Simulation summary

amorphous In-Ga-Zn-O (In:Ga:Zn = 2:1:3), O atom (bonded to 1 In, 1 Ga and 1 Zn; 2.84 Å from the defect) at interstitial H (charge -1; as a hydroxyl; nearest metals Zn at 2.4 Å, Ga at 2.4 Å, Zn at 2.4 Å, Zn at 2.7 Å and Ga at 3.1 Å) by r2SCAN (remark: such values missed their lab check; a learned potential made the glass; it may ionize in a larger cell; metals trap two of the electrons, and in HSE06 such forms are almost never as stable as charge +1) → oxygen-17 quadrupolar coupling C_Q 5.11 MHz, EFG tensor asymmetry 0.53
amorphous gallium-zinc oxide (1:1 Ga:Zn), O atom (bonded to 1 Ga and 3 Zn; 3.26 Å from the defect) at interstitial H (charge -1; as H on metal; nearest metals Zn at 1.7 Å, Zn at 1.7 Å, Ga at 2.6 Å, Ga at 3.0 Å and Zn at 3.4 Å) by HSE06 on r2SCAN geometries (remark: such values missed their lab check; a learned potential made the glass; the structure isn't a minimum in HSE06; usually not the lowest form at this charge; the sign means little, as η is near 1) → oxygen-17 quadrupolar coupling C_Q 3.08 MHz
amorphous In-Zn oxide (In:Zn = 5:1), O atom (bonded to 2 In and 1 Zn; 3.63 Å from the defect) at an O vacancy holding one H (charge +1; as H on metal; the missing O was bonded to 4 In; nearest metals In at 2.0 Å, In at 2.4 Å, In at 2.5 Å, In at 2.7 Å and Zn at 3.1 Å) by r2SCAN (remark: such values missed their lab check; a learned potential made the glass) → oxygen-17 quadrupolar coupling C_Q 5.15 MHz, EFG tensor asymmetry 0.52
amorphous indium-gallium oxide (2:1 In:Ga), O atom (bonded to 2 In and 1 Ga; 2.54 Å from the defect) at an O vacancy holding one H (charge +1; as H on metal; the missing O was bonded to 1 In and 2 Ga; nearest metals In at 1.6 Å, Ga at 1.9 Å, Ga at 3.2 Å, In at 3.2 Å and Ga at 3.3 Å) by LAK on r2SCAN geometries (remark: such values missed their lab check; a learned potential made the glass; includes a lasting rearrangement of the glass) → oxygen-17 quadrupolar coupling C_Q 5.15 MHz
amorphous In2O3, O atom (bonded to 4 In; 2.90 Å from the defect) at an O vacancy (charge +2; the missing O was bonded to 3 In; nearest metals In at 2.3 Å, In at 2.3 Å, In at 2.6 Å, In at 3.0 Å and In at 3.5 Å) by r2SCAN (remark: such values missed their lab check; a learned potential made the glass; includes a lasting rearrangement of the glass) → oxygen-17 quadrupolar coupling C_Q -2.78 MHz, EFG tensor asymmetry 0.69
amorphous Ga2O3, O atom (bonded to 3 Ga at 1.84 to 2.20 Å), defect-free, quenched sample 5 by r2SCAN (remark: such values missed their lab check; a learned potential made the glass) → oxygen-17 quadrupolar coupling C_Q 4.64 MHz, EFG tensor asymmetry 0.33
a-InGaZnO4 (low density, 5.53 g/cc), O atom (bonded to 2 In and 1 Ga; 3.54 Å from the defect) at interstitial H (charge +1; as a hydroxyl; nearest metals In at 2.7 Å, In at 2.8 Å, In at 3.0 Å, Ga at 3.2 Å and Ga at 3.3 Å) by LAK on r2SCAN geometries (remark: such values missed their lab check; a learned potential made the glass; includes a lasting rearrangement of the glass) → oxygen-17 quadrupolar coupling C_Q 3.90 MHz
amorphous gallium-zinc oxide (1:2 Ga:Zn), O atom (bonded to 1 Ga and 3 Zn; 3.05 Å from the defect) at an O vacancy holding one H (charge -1; as H on metal; the missing O was bonded to 1 Ga and 3 Zn; nearest metals Ga at 1.8 Å, Zn at 2.1 Å, Zn at 2.2 Å, Zn at 2.8 Å and Zn at 3.2 Å) by HSE06 on r2SCAN geometries (remark: such values missed their lab check; a learned potential made the glass; metals trap two of the electrons, and in HSE06 such forms are almost never as stable as charge +1) → oxygen-17 quadrupolar coupling C_Q -3.22 MHz
amorphous gallium-zinc oxide (1:5 Ga:Zn), O atom (bonded to 4 Zn at 1.98 to 2.04 Å), defect-free, quenched sample 4 by HSE06 on r2SCAN geometries (remark: such values missed their lab check; a learned potential made the glass) → oxygen-17 quadrupolar coupling C_Q -1.54 MHz
amorphous indium-gallium oxide (1:5 In:Ga), O atom (bonded to 3 Ga at 1.85 to 1.89 Å) (the higher in coupling of 2 such), defect-free, quenched sample 4 by HSE06 on r2SCAN geometries (remark: such values missed their lab check; a learned potential made the glass) → oxygen-17 quadrupolar coupling C_Q 6.83 MHz
amorphous gallium-zinc oxide (5:1 Ga:Zn), O atom (bonded to 2 Ga and 2 Zn; 2.89 Å from the defect) at interstitial H (charge -1; as H on metal; nearest metals Ga at 1.5 Å, Zn at 2.2 Å, Ga at 2.7 Å, Ga at 3.0 Å and Ga at 3.3 Å) by LAK on r2SCAN geometries (remark: such values missed their lab check; a learned potential made the glass; usually not the lowest form at this charge; includes a lasting rearrangement of the glass) → oxygen-17 quadrupolar coupling C_Q 4.67 MHz
amorphous In-Ga oxide (In:Ga = 1:1), O atom (bonded to 3 Ga; 2.84 Å from the defect) at an O vacancy (charge 0; the missing O was bonded to 1 In and 2 Ga; nearest metals In at 1.3 Å, Ga at 1.6 Å, In at 3.5 Å, Ga at 3.5 Å and Ga at 3.5 Å) by HSE06 on r2SCAN geometries (remark: such values missed their lab check; a learned potential made the glass; includes a lasting rearrangement of the glass) → oxygen-17 quadrupolar coupling C_Q 5.95 MHz
amorphous In-Ga oxide (In:Ga = 3:1), O atom (bonded to 4 In; 3.19 Å from the defect) at an O vacancy holding one H (charge -1; as H on metal; the missing O was bonded to 4 In; nearest metals In at 1.7 Å, In at 2.3 Å, In at 2.4 Å, In at 2.7 Å and In at 3.2 Å) by LAK on r2SCAN geometries (remark: such values missed their lab check; a learned potential made the glass; it may ionize in a larger cell; metals trap two of the electrons, and in HSE06 such forms are almost never as stable as charge +1) → oxygen-17 quadrupolar coupling C_Q 3.49 MHz
amorphous In-Ga-Zn-O (In:Ga:Zn = 10:1:1), O atom (bonded to 4 In; 3.15 Å from the defect) at an O vacancy (charge 0; the missing O was bonded to 4 In; nearest metals In at 1.4 Å, In at 2.1 Å, In at 2.2 Å, In at 2.5 Å and In at 3.8 Å) by r2SCAN (remark: such values missed their lab check; a learned potential made the glass; it may ionize in a larger cell) → oxygen-17 quadrupolar coupling C_Q -1.93 MHz, EFG tensor asymmetry 0.76
amorphous In-Ga-Zn-O (In:Ga:Zn = 2:3:1), O atom (bonded to 3 Ga; 3.10 Å from the defect) at an O vacancy holding two H (charge +2; as one H on metal and a hydroxyl; the missing O was bonded to 1 In and 2 Ga; nearest metals Ga at 1.8 Å, In at 2.2 Å, Ga at 2.5 Å, Ga at 3.4 Å and Ga at 3.8 Å) by r2SCAN (remark: such values missed their lab check; a learned potential made the glass) → oxygen-17 quadrupolar coupling C_Q 5.44 MHz, EFG tensor asymmetry 0.52
amorphous In-Ga-Zn oxide (In:Ga:Zn = 1:4:1), O atom (bonded to 1 In and 2 Ga; 2.57 Å from the defect) at an O vacancy holding two H (charge +2; as one H on metal and a hydroxyl; the missing O was bonded to 3 Ga; nearest metals Ga at 1.5 Å, Zn at 2.9 Å, Ga at 3.0 Å, Ga at 3.0 Å and Ga at 3.0 Å) by LAK on r2SCAN geometries (remark: such values missed their lab check; a learned potential made the glass; includes a lasting rearrangement of the glass) → oxygen-17 quadrupolar coupling C_Q 5.10 MHz